DFT results

TiGeSi2N4O2 [No. 1] | DFT-PBEsol | electron effective mass m*: 1.90 m_e
SnSi3CGe3 [No. 8] | vdW-DF | electron effective mass m*: 0.27 m_e
Ag4AlGa3Se4Te4 [C2] | DFT-PBE | electron effective mass m*: 0.06 m_e
Ag3NbTe2S2 [No. 35] | DFT-PBE | electron effective mass m*: 1.07 m_e
Cd4ZnSe3S2 [No. 8] | DFT-PBEsol | electron effective mass m*: 0.08 m_e
ScIn3O6 [No. 146] | DFT-r2SCAN | electron effective mass m*: 0.29 m_e
ZnLa2O4 [I4/mmm] | PBE+D3+U | electron effective mass m*: 0.58 m_e
ordered Sn0.5Ge0.5Se2, atomically thin sheet | DFT-PBEsol (remark: doubtful: the gap is so narrow that the bands may be inverted) | electron effective mass m*: 0.35 m_e